| Compound | Space group | Functional | Minimum Ca–Pt interatomic distance [angstrom] | Minimum Ca–Pd interatomic distance [angstrom] |
|---|---|---|---|---|
| tetragonal Ca4PdPt3 | P4/mmm | r2SCAN | 2.99 | 3.02 |